DFT results

## Sn5SiN8 in R-3m
r²SCAN results
cell volume per atom: 12.3 Å³/atom

## Nd2BiSb3O8I2 in I4mm
SevenNet-0 (machine-learned potential) results
shear modulus (VRH average): 24.85 GPa
Young's modulus (Voigt–Reuss–Hill average): 64.04 GPa
highest phonon frequency at q = 0 for the cell used in the calculation: 504.0 1/cm
mixing energy relative to NdBi2O4I and NdSb2O4I in the P4/mmm structure: -11.08 meV/atom
Hill-averaged Poisson ratio: 0.289
longitudinal sound velocity v_l (polycrystalline): 3.483 km s⁻¹

## Cu3Ge in I4/mmm, (100) surface, 11.0 Å film
GGA-PBEsol results
WF: 4.72 eV
experimental value: Cu3Ge (ε1, orthorhombic, Pmmn): work function 4.47 eV (film, epitaxial on c-plane sapphire, average, calibrated against HOPG, KPFM)

## YScAl2O6 in Pmn21
SevenNet-0 (machine-learned potential) results
cell volume per atom: 10.0 Å³/atom

## CdZn5Te6 in P-4m2, point defect Li_Zn (site 3 of 3), 1/10 substitution
BLYP+D3 results
remark: doubtful: it includes the strain energy of another functional's geometry
substitutional energy: -0.46 eV

## HfTiMoNi in P4mm
vdW-DF-C09 results
E_f: -0.28 eV per atom

## Zr3AlN, (110) surface slab, ca. 10 Å thick
HSE results
computed E_g: 0.00 eV

## (100) In3Al2P3As2 surface in Imm2, slab thickness = 8.2 Å
sX-LDA results
CBM depth below vacuum: 4.11 eV

## RbLaSiC4N8 in I-4, neutral point defect V_C, supercell size: 30 atoms, reference: pure elements
HSE results
defect formation energy: 2.92 eV

## VInO3 in R3c
r²SCAN results
E_f: -2.22 eV per atom

## Pb3S2Se in C2/c
r²SCAN+rVV10 results
computed E_g^dir: 0.655 eV

## BaAg2SiSTe3 in P1, Bi substituting for Te (site 3 of 3), 5.56% Bi
r²SCAN50 results
remark: doubtful
computed largest E_g near the Fermi energy: 2.791 eV
computed HOMO-LUMO energy gap ΔE_HL: 2.791 eV

## KFeO2 in I-42d, point defect Pb_Fe, 1/8 substitution
PBEsol+SOC results
cell spin magnetic moment: 3.993 Bohr magnetons
maximum site-projected spin moment: 3.465 Bohr magnetons
maximum on-site orbital magnetic moment (absolute value): 0.020 Bohr magnetons

## Cs2BiCl5 in I4mm
HSE results
computed largest E_g near the Fermi energy: 4.396 eV
computed HOMO-LUMO energy gap ΔE_HL: 4.396 eV

## Zn2Si2PAs3 in C2
HSE results
computed largest E_g near the Fermi energy: 1.817 eV
computed HOMO-LUMO energy gap ΔE_HL: 1.817 eV

## Sr2LaAg6 in P6/mmm, (10-10) surface, 21.3 Å film
r²SCAN results
nearest-neighbor distance averaged over all atoms: 2.938 angstrom
geometric slab thickness excluding atomic radii: 19.04 angstrom
closest atom–atom distance: 2.719 angstrom